{"formula": "PuURb2O6", "sg": "#225", "xc": "r2SCAN", "electron band mass [m0]": 11.00}